DFT results

PET-OMat-S (machine-learned potential) gives ordered Sn0.25Ge0.5Si0.25 (space group Cm) (-1.5% uniaxial strain along [100]) a strain energy Es of 2.026 meV atom⁻¹ and an applied uniaxial stress (σ > 0 for tension) of -1.646 GPa.

SevenNet-l3i5 (machine-learned potential) gives hexagonal Gd2O3 (+0.5% biaxial strain in the (0001) plane) a strain energy Es of 0.584 meV atom⁻¹ and an average of the two in-plane principal stresses (tension taken as positive) of 1.268 GPa.